Computed values

## elementary step CNH2* + * → CNH* + H* on Ir(111)
rev-vdW-DF2 results
remark: this method missed its lab check
intrinsic activation energy of the surface step, from the adsorbed reactant: 1.38 eV

## surface dissociation step AlH3F* + * → AlH2F* + H* on Al/Rh-terminated RhAl(110)
optB88-vdW//rev-vdW-DF2 results
remark: the same calculation in rev-vdW-DF2 missed its lab check
intrinsic activation energy of the surface step, from the adsorbed reactant: 0.07 eV

## scission of surface-bound CH3CHCH2N(CH3)CH3 into surface-bound CH3CHCH2 and N(CH3)2 on the Al termination of θ-CuAl2(001)
optB88-vdW//rev-vdW-DF2 results
remark: the same calculation in rev-vdW-DF2 missed its lab check
intrinsic activation energy of the surface step, from the adsorbed reactant: 1.03 eV

## reaction Ti(CH3CH(CH3)OH)(CH3CH(CH3)O)2N* → Ti(CH3CH(CH3)O)2N* + CH3CH(CH3)OH* on N/Ti-terminated TiN(100)
r²SCAN+rVV10//rev-vdW-DF2 results
remark: the same calculation in rev-vdW-DF2 missed its lab check
intrinsic activation energy of the surface step, from the adsorbed reactant: 0.47 eV

## elementary step Mo(C2H5)F4* + * → Mo(C2H4)F4* + H* on Mo(110)
r²SCAN+rVV10//rev-vdW-DF2 results
remark: the same calculation in rev-vdW-DF2 missed its lab check
intrinsic activation energy of the surface step, from the adsorbed reactant: 0.40 eV

## the reaction AlBr2* → AlBr* + Br* on Al-terminated γ-TiAl(110)
optB88-vdW//rev-vdW-DF2 results
remark: the same calculation in rev-vdW-DF2 missed its lab check
intrinsic activation energy of the surface step, from the adsorbed reactant: 0.28 eV

## the reaction IrH* → Ir* + H* on Al/Ir-terminated IrAl(110)
r²SCAN+rVV10//rev-vdW-DF2 results
remark: the same calculation in rev-vdW-DF2 missed its lab check
intrinsic activation energy of the surface step, from the adsorbed reactant: 0.01 eV

## Ru–ring bond cleavage on Al-terminated RuAl(100) (Ru(cyclo[C(CHCH3)CHCHCHCH])* → Ru* + cyclo[C(CHCH3)CHCHCHCH]*)
rev-vdW-DF2 results
remark: this method missed its lab check; DFT didn't follow the whole path; the saddle is mainly another motion than the bond's breaking
intrinsic activation energy of the surface step, from the adsorbed reactant: 1.15 eV

## elementary step cyclo[CCHCHCHCH]_ads → CHCHCHCHC_ads at the Al/Ni-terminated NiAl(110) surface
optB88-vdW//rev-vdW-DF2 results
remark: the same calculation in rev-vdW-DF2 missed its lab check
intrinsic activation energy of the surface step, from the adsorbed reactant: 1.19 eV

## reaction chain-C6* → 2 CCC* on Si-terminated tetragonal WSi2(112), chain-C6: a chain of bare carbon atoms
rev-vdW-DF2 results
remark: this method missed its lab check
intrinsic activation energy of the surface step, from the adsorbed reactant: 2.54 eV

## the reaction CCHCH2CHCCH2CH2CHO* → CCHCH2CCCH2CH2CHO* + H* on Ru(0001)
r²SCAN+rVV10//rev-vdW-DF2 results
remark: the same calculation in rev-vdW-DF2 missed its lab check
intrinsic activation energy of the surface step, from the adsorbed reactant: 0.11 eV

## loss of one H atom from adsorbed NH3 to the surface, forming NH2* and H*, on Si-terminated NbSi2(10-12)
r²SCAN+rVV10//rev-vdW-DF2 results
remark: the same calculation in rev-vdW-DF2 missed its lab check
intrinsic activation energy of the surface step, from the adsorbed reactant: 1.02 eV
saddle-point energy with respect to the gaseous reactant: 0.04 eV

## the reaction Al(C2H5)I2* → AlI2* + C2H5* on Al-terminated Al3Ti(110)
optB88-vdW//rev-vdW-DF2 results
remark: the same calculation in rev-vdW-DF2 missed its lab check
intrinsic activation energy of the surface step, from the adsorbed reactant: 0.36 eV
saddle-point energy with respect to the gaseous reactant: -1.70 eV

## loss of one Cl atom from adsorbed SiCl2 to the surface, forming SiCl* and Cl*, on Si-terminated CoSi2(111)
optB88-vdW//rev-vdW-DF2 results
remark: the same calculation in rev-vdW-DF2 missed its lab check
intrinsic activation energy of the surface step, from the adsorbed reactant: 0.73 eV
saddle-point energy with respect to the gaseous reactant: -1.46 eV

## surface decomposition of Co(NO)* to Co* + NO* on the mixed Co/Si termination of CoSi(100)
optB88-vdW//rev-vdW-DF2 results
remark: the same calculation in rev-vdW-DF2 missed its lab check; an earlier saddle may be higher
intrinsic activation energy of the surface step, from the adsorbed reactant: 0.72 eV

## surface dissociation step CHNH* + * → CNH* + H* on Al/Sc-terminated Al3Sc(111)
rev-vdW-DF2 results
remark: this method missed its lab check
intrinsic activation energy of the surface step, from the adsorbed reactant: 1.61 eV

## the reaction TaBr3* → TaBr2* + Br* on Al-terminated Al3Ta(110)
rev-vdW-DF2 results
remark: this method missed its lab check
intrinsic activation energy of the surface step, from the adsorbed reactant: 0.29 eV

## Ta(CH3O)(NH3)* → Ta(CH3O)* + NH3* on TaN(10-11) (ε phase, N-term.)
RPBE//rev-vdW-DF2 results
intrinsic activation energy of the surface step, from the adsorbed reactant: 0.65 eV

## the reaction OBO* → BO* + O* on Rh(211)
optB88-vdW//rev-vdW-DF2 results
remark: the same calculation in rev-vdW-DF2 missed its lab check; the barrier may be too low, as DFT didn't follow the whole path
intrinsic activation energy of the surface step, from the adsorbed reactant: 1.57 eV

## H transfer to the surface (SiHCl3* → SiCl3* + H*) on the Si-terminated (112) slab of tetragonal MoSi2 with a preadsorbed O layer of 12.1 atoms nm⁻², 1.24 nm² cell
RPBE//rev-vdW-DF2 results
remark: the surface itself rearranges; the layer has a lower arrangement that the search missed; may include a further rebuilding of the surface; only an estimate, as no saddle converged; the reactant is unbound in this method, so this means little
intrinsic activation energy of the surface step, from the adsorbed reactant: 1.34 eV

## Al(CH3)3Cl* → Al(CH3)2Cl* + CH3* on W(110)
r²SCAN+rVV10//rev-vdW-DF2 results
remark: the same calculation in rev-vdW-DF2 missed its lab check; a bond is so stretched that an adsorbate may be little more than its pieces; the barrier may be far too high, as the path may not begin at the reactant's lowest pose; the path may not begin at the reactant's pose
intrinsic activation energy of the surface step, from the adsorbed reactant: 1.74 eV

## elementary step OC(O)C(O)CC(O)O* + * → OC(O)CC(O)CO* + O* on Cu(111)
rev-vdW-DF2 results
remark: this method missed its lab check; a lower path, on which other bonds change too, may exist
intrinsic activation energy of the surface step, from the adsorbed reactant: 1.33 eV

## surface dissociation step CH3C(CH2)NCCHN* + * → CH3C(CH)NCCHN* + H* on Al/Co-terminated CoAl(110)
optB88-vdW//rev-vdW-DF2 results
remark: the same calculation in rev-vdW-DF2 missed its lab check
intrinsic activation energy of the surface step, from the adsorbed reactant: 0.28 eV

## step with initial state cyclo[C(CH2CH3)(O)CHCHCHCH]* and final state CH3CH2C(O)CHCHCHCH* on Ni (111)
rev-vdW-DF2 results
remark: this method missed its lab check
intrinsic activation energy of the surface step, from the adsorbed reactant: 0.53 eV

## SiH2Cl* -> SiH2* + Cl* on IrSi(011) with Si termination, in the b < a < c setting
optB88-vdW//rev-vdW-DF2 results
remark: the same calculation in rev-vdW-DF2 missed its lab check
intrinsic activation energy of the surface step, from the adsorbed reactant: 0.11 eV

## reaction Rh(acac)* → Rh(CH3C(O)CHC(CH2)O)* + H* on Si-terminated MnP-type RhSi(011) (axes b < a < c), acac: acetylacetonate
r²SCAN+rVV10//rev-vdW-DF2 results
remark: the same calculation in rev-vdW-DF2 missed its lab check; the barrier may be too low, as DFT didn't follow the whole path; the top lies below the separated reactants or products
intrinsic activation energy of the surface step, from the adsorbed reactant: 0.47 eV

## reaction Mo(cyclo[CCHCHCHCHCH])(C6H6)* → Mo(C6H6)* + cyclo[CCHCHCHCHCH]* on Mo/N-terminated β-Mo2N(001)
r²SCAN+rVV10//rev-vdW-DF2 results
remark: the same calculation in rev-vdW-DF2 missed its lab check; a much lower path may exist
intrinsic activation energy of the surface step, from the adsorbed reactant: 1.98 eV

## CH2CHCHC* → CHCHCHC* + H* on C49 TiSi2(021) (Si-terminated, a < c < b setting)
RPBE//rev-vdW-DF2 results
intrinsic activation energy of the surface step, from the adsorbed reactant: 0.98 eV

## surface dissociation step HfHNCl* + * → HfNCl* + H* on Hf/N-terminated HfN(100)
RPBE//rev-vdW-DF2 results
remark: the program warned about an electronic state
intrinsic activation energy of the surface step, from the adsorbed reactant: 1.12 eV

## formation of SiHCH3* and H* from adsorbed SiH2CH3 on (010)-oriented ScSi with Sc/Si surface termination (Miller indices for c < a < b)
r²SCAN+rVV10//rev-vdW-DF2 results
remark: the same calculation in rev-vdW-DF2 missed its lab check; the program warned about an electronic state
intrinsic activation energy of the surface step, from the adsorbed reactant: 0.33 eV

## reaction Pt(CH3)(Cp)* → Pt(CH3)* + (Cp)* on Si-terminated PtSi(011) (axes b < a < c)
r²SCAN+rVV10//rev-vdW-DF2 results
remark: the same calculation in rev-vdW-DF2 missed its lab check; the surface itself rearranges
intrinsic activation energy of the surface step, from the adsorbed reactant: 0.51 eV

## reaction SiN(C(CH3)(NCH3))(CH3)* → Me-amd* + Si* on Ni/Si-terminated NiSi(111), Me-amd: N,N'-dimethylacetamidinate
r²SCAN+rVV10//rev-vdW-DF2 results
remark: the same calculation in rev-vdW-DF2 missed its lab check; the surface itself rearranges
intrinsic activation energy of the surface step, from the adsorbed reactant: 0.71 eV